- the aqueous equilibrium [TaOCl(OH)3(H2O)]⁻ ⇌ [TaOCl(OH)4]²⁻ + H⁺: ωB97M-V/C-PCM//B3LYP-D4 with no outer waters and a literature proton hydration energy (remark: the same calculation in ωB97M-V/SMD missed its lab check) pK_a at 25 °C 7.9
- carbon segregated at the Mo(110)∥N-terminated wz-AlN(000-1) coincidence interface, area per solute 0.84 nm², supercell with 6:5 surface cells, rotation angle 19.5°, in-plane strains in AlN of 1.4% and -0.6%: PBEsol (remark: not checked against measurements; an idealized interface, with no sites tried inside the AlN) segregation energy at the most stable site, relative to an interstitial site in bulk Mo (negative = favorable segregation) -1.15 eV
- monoclinic HfO2 (#14), point defect Se_O, on O bonded to 4 Hf at 2.20 Å on average, magnetization 1 μB per cell at charge +5 and 0 μB per cell at charge +4: DD-r²SCAN (remark: it has rearranged away from the named sites; one charge is never the lowest (negative U); an unsure charge correction) mass-weighted displacement ΔQ between charge states +5 and +4 2.66 amu^½ Å, largest atom displacement on changing charge state, +5/+4 0.12 Å
- Hf0.5Zr0.5O2:Ca (Pca2₁, 6.25% cation-site substitution, 3.12% of O sites vacant for charge balance), 0 GPa, Hf15Zr15Ca2O62 quasirandom supercell, single configuration: HSE06 (remark: not checked against measurements) lattice parameter a 5.264 Å, lattice constant b 5.052 Å, c-axis lattice constant 5.112 Å